When tetragonal HfTi<sub>2</sub>CN<sub>2</sub> in I4mm is calculated with PBEsol, the electronic density of states near the Fermi level (within about 0.2 eV) is 0.313 states/eV per atom, the Hill shear modulus is 195.6 GPa, the Young's modulus (Voigt–Reuss–Hill average) is 473.9 GPa, the elastic stiffness c11 is 547.3 GPa, the elastic stiffness c12 is 192.5 GPa and the elastic stiffness c13 is 113.8 GPa.
When monoclinic LuY<sub>2</sub>Na<sub>3</sub>S<sub>6</sub> in C2/m is calculated with PBEsol, the computed bandgap energy is 2.12 eV.
When cubic FeVSb is calculated with WC, the volume is 15.7 Å3/atom.
When tetragonal Ru<sub>2</sub>NbTi in P4/mmm is calculated with PBEsol, the volume is 14.8 Å3/atom.